First-principles data

crystal  space group  case  theory  remark  result
RhRu4Ni3  P2/m  -  r2SCAN  -  bulk modulus 281 GPa
Nb2TaW6  C2/m  -  HSE06  -  formation energy -0.1 eV per atom
BaAgAlF6  P312  at 6 GPa  mTASK  -  mean electron effective mass 0.77 electron masses
La2Au3Al4Ge  P-4m2  -2% uniaxial strain along [100]  PBEsol  -  density of states within about 0.2 eV of the Fermi level 0.381 states/eV per atom; energy relative to the unstrained cell 2.342 meV/atom; uniaxial stress, positive in tension -1.983 GPa
CaNi3SiGe3O12  R-3  -  LDA+U  -  largest spin moment on one atom 1.722 μB
Ba2LaIrO6  C2/m  -1% biaxial strain in the (001) plane  r2SCAN  -  volume 16 Å³ per atom
CsCl-type FeAl  -  +2% uniaxial strain along [110], other dimensions held  r2SCAN+SOC  doubtful: the run may have ended in a false, metastable or unconverged electronic or spin state  net magnetic moment 0.9 μB per atom
U2NiCdSn2  P-6m2  -  r2SCAN  doubtful  volume 22 Å³ per atom